DFT results

Task: estimate the MACE-MPA-0 (machine-learned potential) result for Co4PdAl5 (#123).
Answer: Hill shear modulus 92.00 GPa, Hill Young's modulus E_H 236.3 GPa, elastic stiffness c11 282.5 GPa, elastic stiffness c12 127.6 GPa, elastic stiffness c13 144.4 GPa and elastic stiffness c33 246.7 GPa

Task: estimate the PET-MAD-S 1.6 (machine-learned potential) result for La3As2S (#164).
Answer: Hill shear modulus 41.48 GPa, Hill Young's modulus E_H 102.3 GPa, elastic stiffness c11 116.4 GPa, elastic stiffness c12 31.14 GPa, elastic stiffness c13 44.71 GPa and elastic stiffness c33 100.2 GPa

Task: estimate the SevenNet-l3i5 (machine-learned potential) result for Pt2InS3 (#164).
Answer: Hill shear modulus 17.48 GPa, Hill Young's modulus E_H 46.29 GPa, elastic stiffness c11 103.1 GPa, elastic stiffness c12 52.04 GPa, elastic stiffness c13 27.90 GPa and elastic stiffness c33 38.37 GPa

Task: estimate the MACE-MPA-0 (machine-learned potential) result for ordered Mg0.5Hg0.5O (#15).
Answer: Hill shear modulus 39.28 GPa, Hill Young's modulus E_H 103.0 GPa, Poisson's ratio ν_H in the Hill approximation 0.311, polycrystalline longitudinal sound velocity 4.286 km/s, shear sound speed (polycrystalline) 2.246 km/s and Debye temperature from elastic constants 312.6 K

Task: estimate the PET-OMAD-S (machine-learned potential) result for ZnCP2 (#122).
Answer: Hill shear modulus 11.15 GPa, Hill Young's modulus E_H 30.13 GPa, elastic stiffness c11 34.30 GPa, elastic stiffness c12 23.84 GPa, elastic stiffness c13 35.75 GPa and elastic stiffness c33 93.61 GPa

Task: estimate the PET-OMAD-S (machine-learned potential) result for W2S5O (#12) (remark: doubtful: it relaxed to a cell whose proportions differ from the given one's by over 8%).
Answer: Hill shear modulus 17.01 GPa, Hill Young's modulus E_H 43.48 GPa, highest Γ-point phonon frequency of the simulation cell 746.0 1/cm, energy relative to the composition-weighted average of WO3 and WS3 in their P4/nmm forms 5.942 meV per atom, Poisson's ratio ν_H in the Hill approximation 0.278 and polycrystalline longitudinal sound velocity 3.468 km/s

Q: What does DFT (PBEsol) give for ordered Mg0.5Hg0.5Te0.25Se0.75 (#6)?
A: The Hill shear modulus is 13.81 GPa, the Hill Young's modulus E_H is 37.57 GPa, the highest Γ-point phonon frequency of the simulation cell is 286.2 1/cm, the energy relative to the composition-weighted average of MgHgTe2 and MgHgSe2 in their Pmn21 forms is 26.37 meV per atom, the Poisson's ratio ν_H in the Hill approximation is 0.361 and the polycrystalline longitudinal sound velocity is 3.303 km/s.

Task: estimate the PET-OMat-S (machine-learned potential) result for Ti2CoCu3Al2 (#6).
Answer: Hill shear modulus 38.24 GPa, Hill Young's modulus E_H 104.5 GPa and Poisson's ratio ν_H in the Hill approximation 0.366

Q: What does MACE-MPA-0 (machine-learned potential) give for Ni2Zn2Ge (#164)?
A: The Hill shear modulus is 51.18 GPa, the Hill Young's modulus E_H is 134.4 GPa, the elastic stiffness c11 is 190.5 GPa, the elastic stiffness c12 is 101.2 GPa, the elastic stiffness c13 is 71.21 GPa and the elastic stiffness c33 is 211.2 GPa.

Q: What does MACE-MPA-0 (machine-learned potential) give for Ta8Cr (#139)?
A: The Hill shear modulus is 53.45 GPa, the Hill Young's modulus E_H is 147.8 GPa, the elastic stiffness c11 is 289.1 GPa, the elastic stiffness c12 is 167.8 GPa, the elastic stiffness c13 is 172.2 GPa and the elastic stiffness c33 is 284.6 GPa.

Q: What does SevenNet-0 (machine-learned potential) give for Mn2FeAl3 (P4/mmm)?
A: The Hill shear modulus is 63.72 GPa, the Hill Young's modulus E_H is 167.4 GPa, the elastic stiffness c11 is 186.4 GPa, the elastic stiffness c12 is 125.3 GPa, the elastic stiffness c13 is 132.2 GPa and the elastic stiffness c33 is 199.5 GPa.

Q: What does PET-OMat-S (machine-learned potential) give for Be2SbN3 (Cmc21)?
A: The Hill shear modulus is 121.3 GPa, the Hill Young's modulus E_H is 291.2 GPa, the Poisson's ratio ν_H in the Hill approximation is 0.200, the polycrystalline longitudinal sound velocity is 7.964 km/s, the shear sound speed (polycrystalline) is 4.876 km/s and the Debye temperature from elastic constants is 747.4 K.